Computed values

tetragonal Tb2PbTe (I4_1/amd, no. 141) by r²SCANh (remark: 4f levels left out) => calculated bandgap 0.00 eV
rhombohedral BaPb2H2(CO3)2 (R-3m, no. 166) by HSE06 => calculated bandgap 4.25 eV
Cd3Zn8BeTe12 (P1) by HSEsol => calculated bandgap 2.14 eV
double perovskite Ba2YBiO6 (Fm-3m) by HSE06 => calculated bandgap 3.97 eV